First-principles data

| Formula | System | Functional | Remark | Result |
|---|---|---|---|---|
| ZrO2 (polar orthorhombic Pca2₁) doped with La on 6.25% of the cation sublattice and charge-balanced by vacancies on 1.56% of O sites | biaxially strained (+1%) (001) film, one Zr30La2O63 special quasi-random supercell, monodomain state, direction 1 the long axis and direction 3 the polar axis, with P measured from fluorite | r2SCAN+rVV10 | not checked against measurements | C11 291 GPa; C22 343 GPa; C33 337 GPa; C23 111 GPa; C13 89 GPa; C12 104 GPa |
| isolated slab with 6 metal-atom layers built from bulk ferroelectric Pca21 ZrO2 in the (001) orientation | polar axis c, in-plane lattice relaxed, with areas as cut, with 1 × (OH⁻ added on the positive face and H⁺ added on the negative face) per 27 Å² cell | one-shot HSE06 on r2SCAN+rVV10 orbitals and geometries | not checked against measurements; sensitive to the arrangement of H; the k-mesh can miss a band edge | surface ionization energy at the positive end of the polarization 7.19 eV; IP on the negative side of the polarization 7.18 eV; electron affinity (EA) on the face with positive polarisation charge 2.26 eV; χ (P⁻ surface) 2.25 eV; calculated energy gap (counting any surface states) 4.93 eV |
| HfO2:(La,Ta) in the polar Pca2₁ phase, on 12.5% and 12.5% of cation sites respectively | fully relaxed, single Hf24La4Ta4O64 SQS | r2SCAN+rVV10 | the polar phase is strongly distorted | mean Born charge of lanthanum 4.28 e; mean Born charge of hafnium 5.26 e; mean Born charge of tantalum 6.13 e; mean Born charge of oxygen -2.62 e |
| monoclinic HfO2(-111) hydroxylated to 2.3 bridged and 2.3 terminal OH groups/nm² | Cl atom (in Cl3MoO; bonded to Mo, and to Hf of the surface; Cl-Mo 2.47 Å, Cl-surface Hf 2.70 Å; one of 2 alike) of the adsorbed product of the step O-H* + MoOCl4 → O-MoOCl3* + HCl, surface concentration Γ = 0.76 nm⁻² | r2SCAN ΔSCF on r2SCAN+rVV10 geometries | not checked against measurements; the product may have lower forms | ΔE_B(Cl 2p3/2) relative to Mo-bonded Cl in MoOCl4 gas -1.81 eV; Cl 2p3/2 binding-energy shift excluding final-state relaxation, relative to Cl bound to Mo in gaseous MoOCl4 -0.89 eV; Cl 2p3/2 BE shift due to final-state effects, referenced to Cl bound to Mo in MoOCl4 vapor -0.92 eV |